Computed values

We ran r²SCAN on the Si-Cl pair (SiC–ClC) in 4H-SiC (4H polytype, charge +3, C1 symmetry, atom: the defect's Si, with 4 Si as neighbours) and found that its highest single-atom vibrational wavenumber with all other atoms frozen is 557 cm-1, its Einstein wavenumber along the intermediate principal axis (all other atoms fixed) is 539 cm-1 and its lowest principal Einstein frequency of the atom with the rest of the lattice held fixed is 464 cm-1.